First-principles data

Calculations on Na₂CdGe (No. 216) with PET-MAD-S 1.6 (machine-learned potential) yield a Voigt–Reuss–Hill shear modulus of 17.88 GPa, a VRH Young's modulus of 45.36 GPa, a stiffness matrix element C11 of 47.94 GPa, a stiffness matrix element C12 of 24.99 GPa, a stiffness matrix element C44 of 24.08 GPa and an isotropic Poisson ratio (VRH) of 0.268.

Calculations on B₆P (boron subphosphide) (No. 166) (-1% isotropic strain within the (10-10) plane) with PBEsol yield an average volume per atom of 9 A^3/atom.

Calculations on CuAu-ordered Ga2AsSb (P-4m2) with LDA yield a ΔH_f of -0.2 eV atom⁻¹.

With LDA, we obtain for InAu₃Se₂ (No. 47) a ρ of 10.17 g cm⁻³, a ⟨d_NN⟩ of 2.599 Å, a lattice parameter a of 3.691 Å, a lattice constant b of 5.298 Å, a unit cell dimension c of 7.210 Å and an average distance from the Au site to the atoms in its nearest-neighbour shell of 2.593 Å.

With MS2, we obtain for Sn₄S₂TeSe (No. 6) (at 3 GPa) (remark: doubtful: the gap is so narrow that the bands may be crossed or inverted) a computed direct gap E_g,dir of 0.491 eV.

With PET-OMat-S (machine-learned potential), we obtain for TiWCo₄ (No. 216) (remark: without LO-TO splitting) a highest-frequency Γ mode without LO–TO splitting of 382 cm-1.

With r2SCAN, we obtain for InLiO (P4222) a ΔH_f of -1.1 eV atom⁻¹.

Calculations on α-CsPbI3 (Pm-3m) with PBEsol0 yield a computed energy band gap of 2.6 eV.

Calculations on AgInBi2 (Immm) (-2% biaxial strain in the (001) plane) with PET-OMAD-S (machine-learned potential) yield an average volume per atom of 27 A^3/atom.

Calculations on Pb₂CGe (No. 160) with PBE yield an average volume per atom of 27 A^3/atom.

Calculations on Sn₃Si₅ (No. 6) with B3LYP yield a computed energy band gap of 1.4 eV.

With PBE+D3(BJ), we obtain for WReTe₄ (No. 6) a lattice parameter a of 6.250 Å, a lattice constant b of 3.424 Å, a unit cell dimension c of 13.74 Å, a ρ of 9.943 g cm⁻³, a ⟨d_NN⟩ of 2.698 Å and a lattice parameter β (conventional cell) of 90.12 °.

With PET-OMat-S (machine-learned potential), we obtain for MnCoPt₃Pd₃ (No. 115) a bulk modulus B_0 of 173 GPa.

With PBE, we obtain for Ni₄Si₃Ge (No. 6) (-1.2% isotropic strain within the (010) plane) (remark: doubtful) a strain energy per atom of 1.750 meV per atom.

With mBJ, we obtain for In3Cu5O4 (C2) (+1% biaxial strain in the (001) plane) a computed energy band gap of 0.0 eV.

Calculations on HfTaN₂ (No. 164) with PBEsol yield a density of states within about 0.2 eV of the Fermi energy of 0.410 states/eV per atom, an average band velocity magnitude at E_F of 4.953 10⁵ m/s, a direction-averaged Drude plasma frequency of 5.361 eV, an in-plane Drude plasma frequency of 5.968 eV, a ρ_0λ averaged over transport directions of 9.890 10⁻¹⁶ Ω m² and a (ρλ)_ab of 7.978 10⁻¹⁶ Ω m².

Calculations on RuNiAl₃ (No. 107) (at 2.5 GPa) with PBE yield a density of states within about 0.2 eV of the Fermi energy of 0.318 states/eV per atom.

With PBEsol, we obtain for Ni2Ga2N (P4/mmm) a ρ of 7.393 g cm⁻³, a ⟨d_NN⟩ of 2.090 Å, a lattice parameter a of 4.101 Å, a unit cell dimension c of 3.617 Å and a ⟨d_NN⟩ (Ga site, 2-fold coordination) of 2.050 Å.

Calculations on In₂GaSb₃ (No. 156) with r2SCAN yield a stiffness matrix element C33 of 92.42 GPa, a stiffness matrix element C44 of 22.24 GPa, an isotropic Poisson ratio (VRH) of 0.270, a Vickers hardness H_V from an empirical formula of 3.779 GPa, a longitudinal wave velocity of the polycrystalline aggregate of 3.781 km s⁻¹ and a polycrystalline transverse sound velocity of 2.123 km s⁻¹.

With LDA+SOC, we obtain for VNbC₂ (No. 123) a computed energy band gap of 0.0 eV.

Calculations on In₃As₂Sb (No. 156) (uniaxially strained by -1.5% along [11-20]) with PBEsol yield a computed energy band gap of 0.0 eV.

With PBE+D3(BJ), we obtain for WMoN₂Br₂ (No. 187) (at 15 GPa) an average volume per atom of 13 A^3/atom.

Calculations on Al₅GaP₆ (No. 157) with PBE yield an average volume per atom of 21 A^3/atom.

With PBEsol, we obtain for mullite-type Bi₂Al₄O₉ (-0.75% isotropic strain within the (001) plane) an average electron effective mass of 0.56 m₀.